r²SCAN+rVV10 predicts that Pca2₁ HfO₂ with 12.5% La on cation sites, compensated by vacancies on 3.12% of O sites (0 GPa, Hf₂₈La₄O₆₂ quasirandom supercell, single configuration) has a mass density ρ of 9.838 g cm⁻³ and an effective polar vibrational mode frequency of 278 cm^-1. r²SCAN (VASP) gives Ga on Si's site at the coherent twin boundary on (111) in Si (space group Fd-3m) (charge -1) (remark: not checked against measurements) a ΔE_seg (site adjacent to the fault plane, nearest position, negative = segregation favored) of -0.024 eV. TASK gives a Si vacancy near the interface of HfO2/SiO2 on Si0.75Ge0.25(001) strained to Si (7.3 Å into the Si0.75Ge0.25 from interface 1, the upper (001) face of Si0.75Ge0.25 against SiO2, at a site bonded to 2 Ge + 2 Si) (remark: one site in one model; not converged with the cell's size; the same calculation in HSE06 missed its lab check) an effective Hubbard correlation energy U of the defect at charge -1 of 0.41 eV. PBEsol predicts that SrTiO₃ (perovskite, 4 f.u. cell, 1 Zr in place of Ti) ((111) film, -2% epitaxial strain, P1 phase, pseudocubic setting a ≤ b ≤ c) (remark: not checked against measurements; for one orientation of the dopants) has a lattice constant a of 3.895 Å, a lattice constant b of 3.908 Å, a length of lattice vector c of 3.938 Å, a V/Z of 59.89 Å³, an avg. ∠M–X–M (X = anion linking MX₆ octahedra) of 165.2 degrees and a max(abs(α − 90°), abs(β − 90°), abs(γ − 90°)) of 1.6 degrees. transition-state theory on r²SCAN+rVV10 gives bis(tert-butylimido)bis(dimethylamido)molybdenum adsorbed on a full inhibitor layer of 3-hexyne (bound by hexyne → C6H9* + ½ H2; 3.4 per nm²) on bare tungsten(110) (1.48 nm² surface unit cell) (remark: not checked against measurements; with estimated vibrations) an Arrhenius desorption activation energy of the intact molecule at 250 °C of 0.74 eV, a base-10 logarithm of the Arrhenius A factor for non-dissociative desorption in s⁻¹ at 250 °C of 19.7, a log10 of the first-order rate constant for molecular desorption in s⁻¹ at 150 °C of 10.9 and a log10 of the first-order rate constant for molecular desorption in s⁻¹ at 250 °C of 12.6. r²SCAN+rVV10 gives the reaction SiH3* + H* → SiH2* + H2(g) (elimination from an adsorbed fragment; the group's H leaves with the other site's H) at two neighbouring top atoms (C-SiH3 and C-H) on H-terminated 4H-SiC(0001̄) (except at the reaction site) (0.98 nm² surface cell) (remark: not checked against measurements) a reaction energy to the separated products of 2.01 eV, a reaction energy (to the adsorbed products, before desorption) of 1.95 eV and a ΔE_des (gaseous product) of 0.06 eV. optB88-vdW//r²SCAN+rVV10 predicts that an inhibitor layer of diethyl disulfide (bound by Et2S2 → 2 C2H5S*) on bare Mo(110) (1.54 nm² cell) (remark: r2SCAN+rVV10 missed its lab check on layers' densities and losses) has a reaction energy per newly adsorbed molecule as the surface density rises from 0 to 0.7 molecules/nm² of -5.26 eV, a reaction energy per newly adsorbed molecule as the surface density rises from 0.7 to 1.3 molecules/nm² of -5.24 eV, a reaction energy per newly adsorbed molecule as the surface density rises from 1.3 to 2 molecules/nm² of -5.13 eV, a reaction energy per newly adsorbed molecule as the surface density rises from 2 to 2.6 molecules/nm² of -4.29 eV and a reaction energy per newly adsorbed molecule as the surface density rises from 2.6 to 3.3 molecules/nm² of -2.96 eV. RPBE//rev-vdW-DF2 gives the reaction Ir(acac)* → Ir* + acac* on Al/Ir-terminated IrAl(110) (acac: acetylacetonate) (remark: this method puts whole depositions too far uphill) an energy change of the surface reaction, each species adsorbed on its own of 0.10 eV. RPBE//rev-vdW-DF2 predicts that the reaction Ru(CH3C(CH2)CC(CH2)CH3)(EtCp)* → Ru(EtCp)* + CH3C(CH2)CC(CH2)CH3* on Ru(10-11) (remark: this method puts whole depositions too far uphill) has an energy change of the surface reaction, each species adsorbed on its own of -1.15 eV. HSE06 predicts that Cu on Hf's site in free-standing monolayer 1T-HfS2 (remark: such sites, shapes and spins missed their lab check) has a M_tot (spin only, q = +2) of 1 Bohr magnetons, a d_NN(Cu–S), q = +2 of 2.26 Å, a Bader charge of the Cu atom in charge state +2 of 0.71 e, a M_tot (spin only, q = +1) of 0.0 Bohr magnetons, a d_NN(Cu–S), q = +1 of 2.28 Å and a Bader charge of the Cu atom in charge state +1 of 0.72 e. PBEsol on r²SCAN geometries predicts that Au migration by the vacancy mechanism in HfN (space group Fm-3m) (on Hf's site, paired with a vacancy of Hf) (remark: not checked against measurements; activation energies built on it missed their lab check) has a 3D migration barrier of 4.15 eV and a highest saddle-point energy for solute jumps, relative to the most stable solute–vacancy pair of 4.15 eV. r2SCAN gives S-decorated O vacancy near the interface of amorphous Al₂O₃ on amorphous In₃GaZn₂O₈ (within non-crystalline Al₂O₃, 0.4 Å from interface no. 1) (remark: one site in one model; the same calculation in HSE06 missed its lab check) a +2/0 trap level above the valence band edge of amorphous In₃GaZn₂O₈ of 0.86 eV. r2SCAN gives an O atom (bonded to 1 In, 1 Ga and 1 Zn at 1.81 to 2.07 Å) in low-density amorphous structure of InGaZnO₄ at 4.75 grams per cubic centimetre (undefected host, quenched structure no. 8) (remark: such values missed their lab check; a learned potential made the glass) a C_Q(¹⁷O) of 5.10 MHz and an electric-field-gradient (EFG) asymmetry η of 0.61. r2SCAN predicts that a W atom occupying a Zn lattice site (W_Zn) in zinc-blende ZnSe (space group F4̄3m) has a minimum W–Se interatomic distance in charge state +2 of 2.44 Å and a magnitude of the W displacement from its lattice site for defect charge +2 of 0.05 Å. CCSD(T)//ωB97X-D3(BJ) gives the gas-phase oxidative addition Ir(EtCp) + H2O → IrH(EtCp)(OH) (remark: the same calculation in ωB97M-V missed its lab check on transition metals' reaction enthalpies; strong spin-orbit coupling is left out) an enthalpy change from reactants to products at 298 K of -288.3 kJ/mol. r²SCAN+rVV10 gives Ni adsorbed on free-standing monolayer 1T-ZrS₂ (remark: not checked against measurements) a formation energy for charge state q = 0, with μ_Ni from face-centered cubic Ni of 0.34 eV. transition-state theory on rev-vdW-DF2//r²SCAN+rVV10 (no better than guessing on published processes) gives the initial uptake of MoOCl4 with no inhibitor on bare NiSi(010), in the setting Pnma, whose b is the shortest axis versus amorphous SiO2 with 4.1 OH per nm² (precursor pressure at the surface 10 Pa) (remark: this method missed its lab check on sticking probabilities; first steps on ideal surfaces, not a film's selectivity; one patch of a glass that a learned potential made; the slab has a lower form; this approach missed its lab check on selectivity; uptake on NiSi(010) may be too high) an orders of magnitude in uptake-rate ratio, NiSi(010) over SiO₂, at 250 °C of 2.3, an orders of magnitude in uptake-rate ratio, NiSi(010) over SiO₂, at 400 °C of 2.9 and an orders of magnitude in uptake-rate ratio, NiSi(010) over SiO₂, at 550 °C of 3.2. DD-PBE0 gives interstitial F in non-crystalline Ga-Zn oxide of metal ratio Ga:Zn = 1:5 (fluoride site at q = -1, bond lengths F–Ga 1.99 Å, F–Zn 2.13 and 2.19 Å, Fermi level at the CBM, relative to ½F₂) (remark: a learned potential made the glass; not checked against measurements; one site in one model) an E_form, charge state -1 of -3.70 eV. HSE06-D3(BJ)//r²SCAN+rVV10 predicts that the ligand transfer O* + NbF5 → O-NbF4* + F*, which hands F to a top Al atom (originally bonded to 3 O) on clean amorphous Al₂O₃ surface (surface unit cell of 1.11 nm²) (remark: not checked against measurements; one patch of a glass that a learned potential made) has a reaction energy from the separated reactants to the product of -2.66 eV and a reaction energy relative to the separated reactants, at the most favorable site found of -3.31 eV. PBE0-D3(BJ)//ωB97X-D3(BJ) predicts that the electron-attachment-induced fragmentation of vapor-phase IrH₂F₂ into IrH₂F⁻ and neutral F (remark: not checked against measurements) has a thermodynamic threshold (T = 0 K) of 1.88 eV. r²SCAN+rVV10 gives rock salt GaN with Zn on 16.7% of the cation sites and Si on 16.7% of the cation sites (stress-free, one quasi-random Ga32Zn8Si8N48 cell) a Ga effective coordination number of 5.7, a mean bond distance of Ga to its bonded neighbours of 2.090 Å, a Si effective coordination number of 5.6, a mean bond distance of Si to its bonded neighbours of 1.921 Å, a Zn effective coordination number of 5.8 and a mean bond distance of Zn to its bonded neighbours of 2.171 Å. r²SCAN-D4//PBE0-D3(BJ) gives the gas-phase reaction SI2 → SI + I (remark: not checked against measurements; spin-orbit coupling is treated only roughly) a bond dissociation enthalpy at 298 K of 147.3 kJ/mol. r²SCAN with a full core hole gives an O atom (neighbours In at 2.04 Å (which has 6 O), In at 2.14 Å (5 O), In at 2.15 Å (7 O); 3.4 Å from the defect) at an O vacancy (charge 0; the missing O was bonded to 1 In and 2 Ga; nearest metals Ga at 1.4 Å, Ga at 1.6 Å, In at 2.6 Å, In at 3.8 Å and In at 3.9 Å) in indium gallium oxide (amorphous, 1 In per 1 Ga) (smeared by 1 eV, energy axis anchored to the peak position measured for ZnO) (remark: such values missed their lab check; a learned potential made the glass) an O K-edge absorption threshold (taken at a cross-section of 0.25 Mb) of 531.28 eV, an absorption-weighted mean photon energy ⟨E⟩ at the O K edge from 528 to 548 eV of 538.41 eV, an energy position of peak 1 of 5 in the O K-edge X-ray absorption near-edge structure of 533.3 eV, an O K-edge absorption peak energy (2nd of 5 peaks) of 538.4 eV, a photon energy at the 3rd of 5 O K-edge absorption maxima of 540.2 eV and a location of the 4th of 5 maxima in the O K-edge absorption cross-section of 543.4 eV. rev-vdW-DF2 gives Nb in place of one Si atom 0.6 Å below the Co/Si-terminated CoSi(100) surface (remark: this method missed its lab check on pure metals; the clean slab may be magnetic) a substitution energy of Nb for Si relative to bulk Nb and bulk Si of 0.84 eV. LDA gives t-phase HfO₂ (P42/nmc) with 9.38% Ba (cation-site basis) and 4.69% compensating O vacancies (O-site basis) (0 GPa, Hf₂₉Ba₃O₆₁ quasirandom supercell, single configuration) (remark: not checked against measurements; the tetragonal cell is distorted, and is tetragonal only on average) a one third of the trace of the optical dielectric tensor of 5.06. r2SCAN predicts that a Ga atom (bonded to 5 O; 3.39 Å from the defect) at an O vacancy holding one H (charge -1; as H on metal; the missing O was bonded to 1 In, 2 Ga and 1 Zn; nearest metals Zn at 1.5 Å, Ga at 1.8 Å, Ga at 2.1 Å, Zn at 2.6 Å and In at 3.6 Å) in amorphous 2:3:1 indium-gallium-zinc oxide (remark: not checked against measurements; a learned potential made the glass; metals trap two of the electrons, and in HSE06 such forms are almost never as stable as charge +1; without the cell's charged background, about 0.2 eV higher per unit of positive charge; with the core hole its sign may differ) has an initial-state Ga 1s core-level binding energy shift relative to the Ga average in the defect-free film of 0.30 eV and an initial-state ΔBE(Ga 1s) vs. the same atom without the defect of 0.38 eV. HSE06 on r²SCAN geometries predicts that a Zn atom (bonded to 3 O; to 4 O without the defect; 1.69 Å from the defect) at an O vacancy (charge 0; the missing O was bonded to 2 In and 2 Zn; nearest metals Zn at 1.7 Å, In at 2.0 Å, In at 2.1 Å, Zn at 2.4 Å and In at 3.2 Å) in amorphous 1:1:2 indium-gallium-zinc oxide (remark: such values missed their lab check; a learned potential made the glass) has a ⁶⁷Zn quadrupole coupling C_Q (eQV_zz/h) of 26.5 MHz. r²SCAN+rVV10//rev-vdW-DF2 predicts that the reaction Al(iPr-amd)I* → Al(iPr-amd)* + I* on Al/Ni-terminated NiAl(110) (iPr-amd: N,N'-diisopropylacetamidinate) (remark: this method puts whole depositions too far uphill; a bond is so stretched that an adsorbate may be little more than its pieces) has an energy change of the surface reaction, each species adsorbed on its own of -0.10 eV. r2SCAN predicts that a missing O atom (v_O) in alpha-BeO (net charge +2 e) (remark: such values missed their lab check) has a mean initial-state O 1s binding energy shift from the pristine crystal for 3 atoms at 2.7 Å from the defect centre, 3rd highest in value of 3 inequivalent sets there of 1.37 eV, a mean initial-state O 1s binding energy shift from the pristine crystal for 8 atoms at 2.7 Å from the defect centre, 2nd highest in value of 3 inequivalent sets there of 1.49 eV and an initial-state ΔE_B(O 1s), defective minus perfect crystal, for a single atom 2.7 Å from the defect centre (highest signed value of 3 site types there) of 1.54 eV. rev-vdW-DF2 predicts that C–H bond cleavage in adsorbed cyclopentadiene to give adsorbed Cp and H on Al/Co-terminated CoAl(110) (remark: this method missed its lab check) has an activation energy from the adsorbed reactant of 0.81 eV and an apparent activation energy relative to the gas-phase reactant of -1.19 eV. optB86b-vdW gives monolayer WS2 on a polar monolayer of α-In2Se3-type Ga2S3 (2×2 on √3×√3 cells, rotated by 30°, the polar layer strained to fit, the polar layer's dipole away from WS2, which lies on its sixfold side) (remark: not checked against measurements) a VBM relative to the vacuum level above of -5.892 eV and a conduction band minimum relative to the top vacuum level of -5.318 eV. RPBE//rev-vdW-DF2 gives the reaction Ni(dmap)2(g) + 3 SiH2Cl2(g) → NiSi2(s) + CH3N(CH3)CH2C(CH3)O(g) + CH3NCH2(g) + SiCl2(g) + 3/2 C2H2(g) + 5/2 H2(g) + 4 HCl(g) + H2O(g) (dmap: 1-dimethylamino-2-propoxide) (remark: this method missed its lab check, putting depositions too far uphill) an electronic energy of reaction of 7.15 eV, a ΔG_rxn (200 °C, each gas at 1 bar) of 0.45 eV, a ΔG_rxn (300 °C, each gas at 1 bar) of -0.76 eV and a ΔG_rxn (400 °C, each gas at 1 bar) of -1.99 eV.